{"formula": "CeCl5Pu", "sg": "P21/m, no. 11", "xc": "r2SCAN+rVV10", "cell volume per atom [Å³ per atom]": 26.9}
{"formula": "α-quartz silicon dioxide", "sg": "P3221, no. 154", "case": "interstitial vanadium diffusion, charge state +2, unpaired electrons: 3", "xc": "HSE06", "energy barrier for migration along [0 0 1] [eV]": 0.41}
{"formula": "Ba2MnO6Te", "sg": "Fm-3m, no. 225", "case": "(111) face, terminated by half a plane of Mn over BaO3", "xc": "r2SCAN+U", "surface relaxation Δz of the outer Mn atoms (relative to the slab center, outward positive) [angstrom]": -0.44}
{"formula": "Ca2Fe2Si2C", "sg": "C2/m", "case": "(001) surface, ending in Ca over Si", "xc": "r2SCAN", "surface formation energy [J/m^2]": 0.80}